[ωB97M-V//r2SCAN+rVV10] pyridine adsorbed on GaAs(100)-(2×2), ending in As-S pairs, coverage 0.78 per nm², intact (remark: not checked against measurements): E_ad (negative values indicate attraction to the surface) = -0.89 eV
[DD-PBE0 on HSE06 geometries] α-alumina in R-3c, Hf–O complex (Hf_Al–O_i), charge 0, spin 1/2, about C1 symmetry, nucleus: O with 3 Al at 1.79 to 1.99 Å and 1 Hf at 2.00 Å, 3.77 Å from the atom with the most spin (remark: this charge is never the stable one): isotropic ¹⁷O hyperfine constant A_iso = -10.1 MHz, anisotropic ¹⁷O hyperfine coupling constant b (A∥ = a + 2b) = -5.77 MHz, ¹⁷O quadrupole coupling constant = 2.66 MHz, ∫(ρ↑ − ρ↓) dV over the atom's Voronoi cell = 0.029 electrons
[RPBE on r2SCAN geometries] hafnium diboride (HfB2) in P6/mmm, Na diffusion by exchange with a vacancy, on Hf's site, paired with a vacancy of Hf (remark: not checked against measurements; activation energies built on it missed their lab check): migration barrier within the (001) plane = 5.27 eV, E_m (3D), upper bound = 8.55 eV, peak energy of the highest impurity–vacancy exchange step, measured from the most strongly bound impurity–vacancy pair = 2.20 eV
[B2GP-PLYP-D3(BJ)//ωB97X-D3(BJ)] the gas-phase dissociative ionization e⁻ + SnCl2(NMe2) → SnCl2 + NMe2⁺ (rearranged) + 2 e⁻ (remark: not checked against measurements): minimum energy thermochemically required for the reaction at 0 K = 6.79 eV